HfPdCu (P4/nmm, no. 129), point defect H_{i}[0], 24-atom cell, μi = μi(pure element); r2SCAN meta-GGA; formation energy: 0.31 eV
CoNi2Ga6 (P-3m1), Fe substituting for Ni, 1 in 8; r2SCAN+rVV10; substitution energy: 1.20 eV
Ge2SnF8, point defect Sn_{Ge}[0] in a sheet, supercell of 33 atoms; HSE06 hybrid DFT (remark: doubtful); electron affinity: 2.73 eV
mcbirneyite (copper(II) orthovanadate), point defect Mn_{Cu} (4-fold site), 1 out of 6; r2SCAN+rVV10; net spin moment of the cell: 8 μB; largest spin moment on one atom: 3.386 μB